DFT results

a (100)-oriented monoclinic ZrNbNO3 surface (P2_1) (14.9 Å film) was studied in WC (remark: doubtful: it includes the strain energy of another functional's geometry), where its γ_surf equals 1.4 J/m^2.

Within HSE06, a slab model of the (11-20) surface of In2AuCoSb2 (about 9 Å thick (on the ordered crystal's own axes)) is found to have a work function Φ of 4.5 eV.

Within PBEsol, K2SBrCl5 (I4mm) is found to have an electron effective mass m* of 0.45 mₑ.

Within HSE06, a (110)-oriented monoclinic Sc3Zn4Al2 surface (C2/m) (7.7 Å film) is found to have a work function Φ of 4.1 eV.

Within EV93, a (110)-oriented monoclinic ZrTi2Nb6 surface (C2/m) (8.3 Å film) is found to have a density of electronic states g(E) within roughly 0.2 eV on either side of the Fermi level of 1.247 states/eV per atom.

Within r²SCAN, AgZn4 (Immm) is found to have a unit cell dimension a of 3.010 Å, a b-axis length of 3.598 Å, a c-axis length of 13.71 Å, a calculated density of 8.265 g/cm3, a mean nearest-neighbor separation of 2.676 Å and a shortest nearest-neighbor distance of 2.658 Å.

Within rSCAN, a 2D sheet of In4SeS3 (remark: doubtful: it includes the strain energy of another functional's geometry) is found to have a formation energy per atom of -0.7 eV atom⁻¹.

The Au_Br^{0} defect (site 2 of 2) in orthorhombic Cs4AuBr3 (Cmmm) (32-atom cell, from the pure elements) was studied in r2SCAN+D3(BJ)-ATM, where its defect formation enthalpy ΔHf equals 3.8 eV.

The (110) surface of Hf3MnIr2 (P4/mmm) (9.2 Å film) was studied in r2SCAN+rVV10 (remark: doubtful: it includes the strain energy of another functional's geometry), where its γ_surf equals 2.0 J/m^2.

Within PBEsol, tetragonal Ag2MnSiS4 (I-42m) is found to have a bulk modulus K of 71 GPa.

Within r²SCAN, a (110)-oriented tetragonal ScNi5Al4 surface (P4/mmm) (4.1 Å film) (remark: doubtful) is found to have a density of electronic states g(E) within roughly 0.2 eV on either side of the Fermi level of 0.533 states/eV per atom.

A slab model of the (010) surface of PdNiSn (about 9 Å thick (on the ordered crystal's own axes)) was studied in HSE06, where its work function Φ equals 4.6 eV.

monoclinic Ag2CdSnTeS2Se (Cm) was studied in PET-OMat-S+D3(BJ) (machine-learned potential), where its average volume per atom equals 27 Å³ per atom.

Within r2SCAN+rVV10, Cu substituting for Zn (site 1 of 2) in Mg3CdZn2O6 (Pmm2) (1 in 8) (remark: doubtful: it includes the strain energy of another functional's geometry) is found to have a ΔE_sub of 2.6 eV.

Within r2SCAN+D3(BJ), TaSn3S2Se6 (P2/m) is found to have a unit cell dimension a of 6.122 Å, a b-axis length of 3.691 Å, a c-axis length of 13.28 Å, a calculated density of 5.950 g/cm3, a mean nearest-neighbor separation of 2.599 Å and a conventional unit-cell parameter β of 90.04 deg.

rhombohedral Nb2CSe2 (R-3m) was studied in rev-vdW-DF2, where its bulk modulus K equals 64 GPa.

Within r²SCAN, the v_Ti^{0} defect (site 1 of 3) in tetragonal HfZrTi3N5 (I4mm) (50-atom cell) is found to have an average outward relaxation of the first-neighbor shell around the defect of 0.115 Å and a maximum host-atom displacement of 0.145 Å.

Within rev-vdW-DF2, a slab model of the (10-10) surface of Y3Sb2Te (about 11 Å thick ({211} on the underlying cubic axes)) is found to have a work function Φ of 4.0 eV.

Ir substituting for Co in Hf4CoBi2 (C2/c) (1 in 4) was studied in vdW-DF2, where its density of electronic states g(E) within roughly 0.4 eV on either side of the Fermi level equals 0.759 states/eV per atom.

a (100)-oriented tetragonal Ga5PAs2Sb2 surface (I-4m2) (4.1 Å film) was studied in r²SCAN, where its E_vac − E_CBM equals 3.9 eV.

Within AM05, a (101)-oriented tetragonal Mn3Ni2 surface (P4/mmm) (10.8 Å film) is found to have a calculated bandgap of 0.0 eV.

Within HSE06, the Si_Ge defect in orthorhombic Hf3Ru4Ge (Pmmm) (1 in 4) (remark: doubtful: it includes the strain energy of another functional's geometry) is found to have a ΔE_sub of -0.5 eV.

Within r2SCAN+D3(BJ), monoclinic In2AlGa3Te5Se (Cm) is found to have a formation energy per atom of -0.5 eV atom⁻¹.

Within HSE06, a (010)-oriented monoclinic In3GaNAs3 surface (Cm) (6.0 Å film) is found to have an E_vac − E_CBM of 4.2 eV.

a (001)-oriented orthorhombic Ba2SnBi2 surface (Immm) (5.1 Å film) was studied in r²SCAN, where its mean nearest-neighbor separation equals 3.377 Å, its slab thickness between the outermost nuclei equals 4.016 Å and its shortest nearest-neighbor distance equals 3.252 Å.

The v_Al^{0} defect (site 1 of 6) in monoclinic WAl3 (C2/m) (32-atom cell) was studied in EV93, where its density of electronic states g(E) within roughly 0.4 eV on either side of the Fermi level equals 0.356 states/eV per atom.

Within vdW-DF2, the Se_As defect in orthorhombic CdSnPAs (I2_12_12_1) (1 in 8) (remark: doubtful: it includes the strain energy of another functional's geometry) is found to have a ΔE_sub of -0.3 eV.

Within r²SCAN, a 2D sheet of orthorhombic SnTe (Pnma) (1 layer) (remark: doubtful: it includes the strain energy of another functional's geometry) is found to have a formation energy per atom of -0.2 eV atom⁻¹.

The (110) surface of rock-salt GaN (Fm-3m) (7.5 Å film) was studied in EV93, where its work function Φ equals 4.1 eV. As measured, GaN (P63mc) has a work function of 4.1 eV.

Within HISS, tetragonal Nb2Rh2In (I4/mmm) (remark: doubtful: it relaxed to a cell whose proportions differ from the given one's by over 8%) is found to have a density of electronic states g(E) within roughly 0.4 eV on either side of the Fermi level of 0.396 states/eV per atom.

Within HSE06, the B_C defect (next to 4 Nb and 2 V) in monoclinic Nb4VC5 (C2/m) (1 in 15) is found to have a ΔE_sub of 0.0 eV.

Within PBEsol, the Li_Pd defect in orthorhombic PdAl2 (Pnma) (1 in 8) is found to have a density of electronic states g(E) within roughly 0.4 eV on either side of the Fermi level of 0.252 states/eV per atom.